First-principles data

Formula; Case; Functional; Remark; Result
Hf diffusion along the coincidence interface of Cu(111) with bcc Ta(110); CSL-type match of 14:10 surface cells, in-plane rotation 10.2°, Ta strain 3.1% and -2.7%; r2SCAN meta-GGA; "this method missed its lab check; an idealized interface"; "relative energy of substitutional Hf, referenced to the most stable Hf state there 0.05 eV; substitutional hafnium–copper vacancy pair energy relative to the most stable hafnium state there 0.00 eV"
Hf diffusion along the Σ5 (210)[001] symmetric tilt grain boundary in fcc Cu; -; RPBE; the same calculation in r2SCAN missed its lab check; "relative energy of substitutional Hf, referenced to the most stable Hf state there 0.19 eV; substitutional hafnium–copper vacancy pair energy relative to the most stable hafnium state there 0.00 eV; ΔE_int for Hf (interstitial or interstitialcy, relative to the most stable Hf state there) 0.26 eV"